Ba2Bi2Ca [Cmc2_1, No. 36], Bi_i, at the chemical potential limit most favorable to the defect
functional: r2SCAN+rVV10 with HSE06 band edges
charge-state +3 formation energy (EF at the VB maximum): 1.09 eV
charge-state +2 formation energy (EF at the VB maximum): 1.06 eV
charge-state +1 formation energy (EF at the VB maximum): 1.14 eV
charge-state 0 formation energy (EF at the VB maximum): 1.80 eV
charge-state -1 formation energy (EF at the VB maximum): 2.48 eV
charge-state -2 formation energy (EF at the VB maximum): 4.34 eV